Calculated properties

* TaNb2WC4 (R3m): PBEsol bulk modulus K 343 GPa
* Cu4FeSi2S7 (C2): r2SCAN (remark: not the ground state) atomic volume 17.6 A^3/atom